First-principles data

* Ta3WMo4N4 (P4mm): r²SCAN density of states within about 0.4 eV of the Fermi energy 0.297 states/eV per atom
* Al3AsPSb (Imm2, no. 44): rev-vdW-DF2 (remark: without LO-TO splitting) ω_max(Γ) 397 cm^-1